DFT results

crystal; space group; method; remark; formation energy [eV/atom]
La2PdSi6; Amm2; PET-OMat-S (machine-learned potential); -; -0.47
monoclinic ordered Hf₀.₂Zr₀.₈N; C2/m; SevenNet-l3i5 (machine-learned potential); -; -1.74
orthorhombic MgFeSiO₄; Pnma; PBE+U; -; -2.77
trigonal AlBNP; P3m1; MACE-MPA-0 (machine-learned potential); -; -0.71
monoclinic ordered Hf₀.₅Ti₀.₅S₂; P2₁/m; SCAN; doubtful: it includes the strain energy of another functional's geometry; -1.57
cubic KSrZrBiO₆; F4̄3m; DFT-PBEsol; doubtful: it includes the strain energy of another functional's geometry; -2.30
orthorhombic BaAg₂ZrTe₄; Cmm2; AM05; doubtful: it includes the strain energy of another functional's geometry; -0.68
Rb3InO2; R-3c; WC; doubtful: it includes the strain energy of another functional's geometry; -0.78